DFT results

trigonal PdNiGe [P31m], Ga-for-Ge substitution ($\mathrm{Ga_{Ge}}$) (next to 6 Ni and 3 Pd), 1 in 9 / hybrid DFT (HSE06) / near-Fermi-level density of states (DOS, window half-width ≈ 0.4 eV) 0.242 states/eV per atom
triclinic PtPd$_3$Te$_5$Se$_3$ [P1] / DFT (LDA) / near-Fermi-level density of states (DOS, window half-width ≈ 0.4 eV) 0.447 states/eV per atom
monoclinic TaSi$_2$C$_3$ [Cm], neutral Si vacancy defect ($\mathrm{Vac_{Si}}$) (site 2 of 4), 36-atom cell / HISS+SOC / near-Fermi-level density of states (DOS, window half-width ≈ 0.4 eV) 0.122 states/eV per atom
tetragonal ZrIn$_2$Ga [P4/mmm] / DFT (LDA) / near-Fermi-level density of states (DOS, window half-width ≈ 0.4 eV) 0.436 states/eV per atom